Simulation summary

[LAK ΔSCF on r2SCAN geometries] gallium zinc oxide (amorphous, 2 Ga per 1 Zn), Ga atom (neighbours O at 1.82, 1.84, 1.90 and 1.94 Å; nearest metal Zn at 2.84 Å; 3.3 Å from the defect) at interstitial H (charge +1; as a hydroxyl; nearest metals Ga at 2.3 Å, Ga at 2.6 Å, Ga at 2.7 Å, Ga at 3.1 Å and Ga at 3.3 Å) (remark: not checked against measurements; a learned potential made the glass; includes a lasting rearrangement of the glass; without the cell's charged background, about 0.2 eV higher per unit of positive charge): core-level Ga 2p binding-energy shift (relative to its element's mean in the defect-free film) = 0.28 eV
[r²SCAN] β-gallium(III) oxide, O vacancy defect next to substitutional Al on the Ga site, mean bond lengths 2.00 Å to the 6 O neighbours of the Ga site and 2.01 Å to the 4 Ga neighbours of the O site, net magnetization 0 μB at charge +2 and 1 μB at charge +1, metastable configuration of charge +1 (remark: one charge is never the lowest (negative U); it has rearranged away from the named sites; the pair isn't bound at some charges; such energies were too low in their lab check): vertical photoionization energy (electron release from charge +1) = 0.96 eV
[rev-vdW-DF2] bare Mo(110), band of the C-H stretch of CH2 bonded to two Mo and N (the higher in wavenumber of 2 such; one mode per cell) at the reacting site after the step NMe2* → MeN=CH2* + H* (earlier: NMe2 is adsorbed alone), 1.1 nm² cell (remark: such values missed their lab check in r2SCAN+rVV10; the product may have lower forms): harmonic wavenumber = 2905 cm-1
[r²SCAN] amorphous In-Ga-Zn-O (In:Ga:Zn = 2:3:1), O atom (bonded to 3 Ga; 3.42 Å from the defect) at interstitial H (charge -1; as a hydroxyl; nearest metals Zn at 2.4 Å, In at 2.5 Å, In at 2.5 Å, Ga at 2.7 Å and Ga at 2.7 Å) (remark: such values missed their lab check; a learned potential made the glass; metals trap two of the electrons, and in HSE06 such forms are almost never as stable as charge +1): quadrupole coupling C_Q of ¹⁷O = 6.23 MHz, field-gradient asymmetry η = 0.26